Calculated properties

## TaNi2(110) [I4/mmm]/ScS(100) [Fm-3m] stack
r2SCAN+rVV10 results
work of separation: 2.35 J/m²
shortest distance across: 2.38 Å
contact potential: 2.12 eV

## AlGaN2(100) [Pmc2_1] [wurtzite (11-20)]/AlGa3N4(010) [Cm] [wurtzite (11-20)] stack
r2SCAN+rVV10 results
work of separation: 4.90 J/m²
shortest distance across: 1.88 Å
interface dipole: -0.237 eV

## V2AlC(0001) [P6_3/mmc]/GaN(110) [F-43m] stack
r2SCAN+rVV10 results
remark: this method failed a lab check: work of separation
work of separation: 3.50 J/m²

## ZnS(110) [F-43m]/Gd2O3(110) [Ia-3] stack
r2SCAN+rVV10 results
work of separation: 1.46 J/m²
shortest distance across: 1.93 Å
interface dipole: 2.66 eV

## La(111) [Fm-3m]/YZn(111) [Pm-3m] stack
r2SCAN+rVV10 results
work of separation: 2.12 J/m²
shortest distance across: 3.06 Å
contact potential: -0.405 eV

## Pm-3m CsAu(110) on Fd-3m Ge(100), fit 4
r2SCAN+rVV10 results
work of separation: 0.789 J/m²
shortest distance across: 2.52 Å
interface dipole: -2.08 eV

## P6/mmm ThNi2(10-11) on R-3m B6O(01-12)
r2SCAN+rVV10 results
remark: this method failed a lab check: work of separation
work of separation: 3.57 J/m²

## RbDyO2(10-14) [R-3m]/CuGaSe2(101) [I-42d] stack
r2SCAN+rVV10 results
work of separation: 0.558 J/m²
shortest distance across: 1.80 Å
interface dipole: -1.89 eV

## SrCN2(01-12) [R-3m]/LaAlO3(110) [Pm-3m] stack, coincidence cell 2
r2SCAN+rVV10 results
work of separation: 0.956 J/m²
shortest distance across: 2.07 Å
interface dipole: -1.15 eV

## Ba3As2O8(0001) [R-3m]/AgInS2(103) [I-42d] stack, coincidence cell 2
r2SCAN+rVV10 results
work of separation: 0.519 J/m²
shortest distance across: 2.18 Å
interface dipole: -2.86 eV

## Mn3Ga(001) [I4/mmm]/Pd(100) [Fm-3m] stack
r2SCAN+rVV10 results
work of separation: 5.47 J/m²
shortest distance across: 2.64 Å
contact potential: -0.983 eV

## Sb(0001) on top of LaAlO3(10−14)
r2SCAN+rVV10 results
remark: this method failed a lab check: a work of adhesion's change between two substrates
work of separation: 0.390 J/m²
work of adhesion (at most twice the metal's surface energy): 0.394 J/m²